Formula  Space group  System  Theory  Remark  Spin polarisation of the electronic states near the Fermi level [%]
Co2CuIn  P3m1  on the lattice of Co2CuAl  PBEsol  doubtful  -54.75